| Crystal | Space group | System | Theory | Result |
|---|---|---|---|---|
| yttrium palladium silicide (YPd2Si) | P6_3/mmc, No. 194 | (10-10)-oriented surface, 3.7 Å slab | PET-OMAD-S (machine-learned potential) | specific surface energy 1.78 J m-2 |
| Pt3AgGa2 intermetallic | P4/mmm, No. 123 | (110)-oriented surface, 4.0 Å slab | r2SCAN | density of states within about 0.2 eV of the Fermi energy 0.300 states/eV per atom |